Computed values

Within r2SCAN meta-GGA, the (010) face of osarsite (OsAsS) in P2$_1$/c, #14 is found to have an IP of 5.1 eV.
MgCd5Si6P12 in Pc was studied in HSEsol, where its net spin moment equals 0.0 μ_B/atom.